Simulation summary

compound	functional	remark	thermochemical threshold at 0 K [eV]
ionizing collision of an electron with a free SiCl2BrI molecule producing SiClBrI + Cl⁺ + 2e	B2GP-PLYP-D3(BJ)//ωB97X-D3(BJ)	not checked against measurements	17.29